Calculated properties

We ran HSE06 on Cd6ZnS7 (I-4m2) and found that its computed largest spacing between adjacent energy levels near the Fermi level is 2.183 eV and its computed energy gap between occupied and unoccupied states is 2.183 eV.